DFT results

We ran rev-vdW-DF2 on CH2CCH2 adsorbed on the Ir(211) surface and found that its adsorption-induced change in zero-point energy is 0.09 eV, its net QTAIM charge on the adsorbate is -0.25 e, its work function shift on adsorption at 1 adsorbate per 1.09 nm² is -0.40 eV and its largest harmonic frequency of the adsorbed species is 3079 cm^-1.

When HMe-amd adsorbed on Ni(111) (HMe-amd: N,N'-dimethylacetamidine) is calculated with rev-vdW-DF2, the adsorption-induced change in zero-point energy is 0.04 eV, the net QTAIM charge on the adsorbate is -0.33 e, the work function shift on adsorption at 1 adsorbate per 0.85 nm² is -1.56 eV and the largest harmonic frequency of the adsorbed species is 3285 cm^-1.

When AlH(CH3)2 on Al/Rh-terminated RhAl(110) is calculated with rev-vdW-DF2 (remark: a bond is so stretched that an adsorbate may be little more than its pieces), the adsorption-induced change in zero-point energy is 0.01 eV, the net QTAIM charge on the adsorbate is 0.34 e, the work function shift on adsorption at 1 adsorbate per 1.01 nm² is -0.01 eV and the largest harmonic frequency of the adsorbed species is 2985 cm^-1.

When cyclo[CH2CH2CH2CH2CH2CH2](ads) on Rh(111) is calculated with rev-vdW-DF2, the adsorption-induced change in zero-point energy is -0.09 eV, the net QTAIM charge on the adsorbate is 0.07 e, the work function shift on adsorption at 1 adsorbate per 1.01 nm² is -0.82 eV and the largest harmonic frequency of the adsorbed species is 2970 cm^-1.

When SiH3Cl adsorbed on the Mo(111) surface is calculated with rev-vdW-DF2 (remark: some starts fell apart, so it may be short-lived), the adsorption-induced change in zero-point energy is -0.07 eV, the net QTAIM charge on the adsorbate is -0.80 e, the work function shift on adsorption at 1 adsorbate per 1.2 nm² is 0.26 eV and the largest harmonic frequency of the adsorbed species is 2112 cm^-1.

When Si2Cl6 on Co/Si-terminated CoSi(100) is calculated with rev-vdW-DF2 (remark: some starts fell apart, so it may be short-lived), the adsorption-induced change in zero-point energy is -0.01 eV, the net QTAIM charge on the adsorbate is -0.63 e, the work function shift on adsorption at 1 adsorbate per 1.17 nm² is 0.50 eV and the largest harmonic frequency of the adsorbed species is 555 cm^-1.

We ran rev-vdW-DF2 on SiI3CH3 adsorbed on the Cu(111) surface and found that its adsorption-induced change in zero-point energy is -0.01 eV, its net QTAIM charge on the adsorbate is 0.04 e, its work function shift on adsorption at 1 adsorbate per 0.9 nm² is -1.51 eV and its largest harmonic frequency of the adsorbed species is 3035 cm^-1.

We ran rev-vdW-DF2 on TaI4 on Al-terminated Al3Ta(110) and found that its adsorption-induced change in zero-point energy is 0.01 eV, its net QTAIM charge on the adsorbate is -1.59 e, its work function shift on adsorption at 1 adsorbate per 1.4 nm² is 0.44 eV and its largest harmonic frequency of the adsorbed species is 142 cm^-1.

When cyclo[C(CH2)CHCHCHCH](ads) on Ru(0001) is calculated with rev-vdW-DF2, the adsorption-induced change in zero-point energy is -0.01 eV, the net QTAIM charge on the adsorbate is -0.46 e, the work function shift on adsorption at 1 adsorbate per 1.02 nm² is -0.84 eV and the largest harmonic frequency of the adsorbed species is 3099 cm^-1.

When CH2CHCHCH2 adsorbed on C54-TiSi2(111) with Si termination is calculated with rev-vdW-DF2, the adsorption-induced change in zero-point energy is 0.04 eV, the net QTAIM charge on the adsorbate is -1.21 e, the work function shift on adsorption at 1 adsorbate per 1.36 nm² is -0.37 eV and the largest harmonic frequency of the adsorbed species is 3039 cm^-1.

When TiI3 adsorbed on N/Ti-terminated TiN(100) is calculated with rev-vdW-DF2, the adsorption-induced change in zero-point energy is 0.02 eV, the net QTAIM charge on the adsorbate is -0.32 e, the work function shift on adsorption at 1 adsorbate per 1.07 nm² is 1.06 eV and the largest harmonic frequency of the adsorbed species is 301 cm^-1.

We ran rev-vdW-DF2 on tmeda adsorbed on Si-terminated CoSi2(111) (tmeda: tetramethylethylenediamine) and found that its adsorption-induced change in zero-point energy is 0.1 eV, its net QTAIM charge on the adsorbate is 0.00 e, its work function shift on adsorption at 1 adsorbate per 1.12 nm² is -1.93 eV and its largest harmonic frequency of the adsorbed species is 3040 cm^-1.

We ran rev-vdW-DF2 on HF adsorbed on Ni/Si-terminated NiSi(010) (axes b < a < c) and found that its adsorption-induced change in zero-point energy is 0.02 eV, its net QTAIM charge on the adsorbate is -0.09 e, its work function shift on adsorption at 1 adsorbate per 1.16 nm² is 0.23 eV and its largest harmonic frequency of the adsorbed species is 3482 cm^-1.

When IrF6 adsorbed at the (011) face of IrSi with Si termination (axis convention b < a < c) is calculated with rev-vdW-DF2, the adsorption-induced change in zero-point energy is -0.02 eV, the net QTAIM charge on the adsorbate is -1.84 e, the work function shift on adsorption at 1 adsorbate per 1.57 nm² is 1.46 eV and the largest harmonic frequency of the adsorbed species is 632 cm^-1.

We ran rev-vdW-DF2 on CH3CCH adsorbed on the W(110) surface and found that its adsorption-induced change in zero-point energy is 0.05 eV, its net QTAIM charge on the adsorbate is -1.20 e, its work function shift on adsorption at 1 adsorbate per 1.14 nm² is -0.46 eV and its largest harmonic frequency of the adsorbed species is 2991 cm^-1.

We ran rev-vdW-DF2 on Ni(acac)2 adsorbed on Al/Ni-terminated NiAl(110) (acac: acetylacetonate) and found that its adsorption-induced change in zero-point energy is -0.06 eV, its net QTAIM charge on the adsorbate is -0.90 e, its work function shift on adsorption at 1 adsorbate per 1.64 nm² is -0.93 eV and its largest harmonic frequency of the adsorbed species is 3099 cm^-1.

When cyclo[CH2CH2CH2CHCH] in the adsorbed state on the silicon-terminated (10-11) facet of the hexagonal polymorph of MoSi2 is calculated with rev-vdW-DF2, the adsorption-induced change in zero-point energy is 0.05 eV, the net QTAIM charge on the adsorbate is -1.13 e, the work function shift on adsorption at 1 adsorbate per 1.07 nm² is -0.64 eV and the largest harmonic frequency of the adsorbed species is 2994 cm^-1.

When Al(acac)Cl2(ads) on Al3Sc(111) terminated by a mixed Al/Sc layer (acac: acetylacetonate) is calculated with rev-vdW-DF2, the adsorption-induced change in zero-point energy is -0.05 eV, the net QTAIM charge on the adsorbate is -2.42 e, the work function shift on adsorption at 1 adsorbate per 2.03 nm² is 0.03 eV and the largest harmonic frequency of the adsorbed species is 3057 cm^-1.

When SiH3I adsorbed on Si-terminated PtSi(011) (axes b < a < c) is calculated with rev-vdW-DF2, the adsorption-induced change in zero-point energy is 0.01 eV, the net QTAIM charge on the adsorbate is 0.13 e, the work function shift on adsorption at 1 adsorbate per 1.58 nm² is -0.49 eV and the largest harmonic frequency of the adsorbed species is 2212 cm^-1.

When the Si-terminated HfSi(210) slab with HCN adsorbed (bulk axes b < c < a) is calculated with rev-vdW-DF2, the adsorption-induced change in zero-point energy is 0.05 eV, the net QTAIM charge on the adsorbate is -2.09 e, the work function shift on adsorption at 1 adsorbate per 1.07 nm² is -0.11 eV and the largest harmonic frequency of the adsorbed species is 2954 cm^-1.

We ran rev-vdW-DF2 on the Si-terminated TiSi(210) slab with C2H4 adsorbed (bulk axes b < c < a) and found that its adsorption-induced change in zero-point energy is 0 eV, its net QTAIM charge on the adsorbate is -0.79 e, its work function shift on adsorption at 1 adsorbate per 0.97 nm² is -0.27 eV and its largest harmonic frequency of the adsorbed species is 3076 cm^-1.

When Al(CH3)I2 on the γ-TiAl(110) surface terminated by Al is calculated with rev-vdW-DF2 (remark: some starts fell apart, so it may be short-lived), the adsorption-induced change in zero-point energy is 0 eV, the net QTAIM charge on the adsorbate is -1.03 e, the work function shift on adsorption at 1 adsorbate per 1.37 nm² is 0.47 eV and the largest harmonic frequency of the adsorbed species is 3019 cm^-1.

When Al(C2H5)2(dmap) adsorbed on Al-terminated θ-CuAl2(001) (dmap: 1-dimethylamino-2-propoxide) is calculated with rev-vdW-DF2, the adsorption-induced change in zero-point energy is 0.01 eV, the net QTAIM charge on the adsorbate is -0.64 e, the work function shift on adsorption at 1 adsorbate per 1.83 nm² is -0.71 eV and the largest harmonic frequency of the adsorbed species is 3066 cm^-1.

We ran rev-vdW-DF2 on Al(N(CH3)2)2F/Al3Ti(110) (Al-terminated) and found that its adsorption-induced change in zero-point energy is 0.03 eV, its net QTAIM charge on the adsorbate is -1.27 e, its work function shift on adsorption at 1 adsorbate per 1.4 nm² is -0.73 eV and its largest harmonic frequency of the adsorbed species is 3031 cm^-1.

We ran rev-vdW-DF2 on Al(CH3)Cl2 on Al-terminated RuAl(100) and found that its adsorption-induced change in zero-point energy is 0.01 eV, its net QTAIM charge on the adsorbate is -0.42 e, its work function shift on adsorption at 1 adsorbate per 1.07 nm² is 0.62 eV and its largest harmonic frequency of the adsorbed species is 2997 cm^-1.

When cyclic CH2CH2CH2CH2CH2 adsorbed on Si-terminated Mo3Si(110) is calculated with rev-vdW-DF2, the adsorption-induced change in zero-point energy is -0.01 eV, the net QTAIM charge on the adsorbate is -0.04 e, the work function shift on adsorption at 1 adsorbate per 1.35 nm² is -0.26 eV and the largest harmonic frequency of the adsorbed species is 3001 cm^-1.

We ran rev-vdW-DF2 on HN(CH3)2 on Si/Ti-terminated Ti5Si3(0001) (remark: the program warned about an electronic state) and found that its adsorption-induced change in zero-point energy is 0.07 eV, its net QTAIM charge on the adsorbate is 0.00 e, its work function shift on adsorption at 1 adsorbate per 1.44 nm² is -0.66 eV and its largest harmonic frequency of the adsorbed species is 3309 cm^-1.

When adsorbed CO on the Ru/Si-terminated (110) surface of CsCl-type RuSi is calculated with rev-vdW-DF2, the adsorption-induced change in zero-point energy is 0.08 eV, the net QTAIM charge on the adsorbate is -0.20 e, the work function shift on adsorption at 1 adsorbate per 0.97 nm² is 0.14 eV and the largest harmonic frequency of the adsorbed species is 1986 cm^-1.

We ran rev-vdW-DF2 on Al(iPr-amd)Cl2 adsorbed on Al/Co-terminated CoAl(110) (iPr-amd: N,N'-diisopropylacetamidinate) (remark: the program warned about an electronic state) and found that its adsorption-induced change in zero-point energy is -0.04 eV, its net QTAIM charge on the adsorbate is -0.27 e, its work function shift on adsorption at 1 adsorbate per 1.6 nm² is -0.73 eV and its largest harmonic frequency of the adsorbed species is 3152 cm^-1.

When CH3CHCH2 adsorbed on Si-terminated MnP-type RhSi(011) (axes b < a < c) is calculated with rev-vdW-DF2, the adsorption-induced change in zero-point energy is 0.05 eV, the net QTAIM charge on the adsorbate is -1.15 e, the work function shift on adsorption at 1 adsorbate per 1.58 nm² is -0.15 eV and the largest harmonic frequency of the adsorbed species is 2985 cm^-1.

When cyclo[CH2CH2CH2CH2CH2](ads) on Co(0001) is calculated with rev-vdW-DF2, the adsorption-induced change in zero-point energy is -0.05 eV, the net QTAIM charge on the adsorbate is -0.04 e, the work function shift on adsorption at 1 adsorbate per 0.85 nm² is -0.61 eV and the largest harmonic frequency of the adsorbed species is 2992 cm^-1.